Simulation summary

We ran DFT-PBE on GeNiSr [Pnma] and found that its magnetic moment per atom is 0.0 μ_B/atom.